Computed values

At the MS2 level, Pb2HfTiO6 (space group Pmm2) (+0.8% biaxial strain in the (001) plane) shows an electron band mass of 0.31 m₀. According to r2SCAN+D3(BJ), niobium oxytribromide (space group C2/m) (using the PaOBr3 cell parameters) (remark: doubtful) has an electron band mass of 4.14 m₀.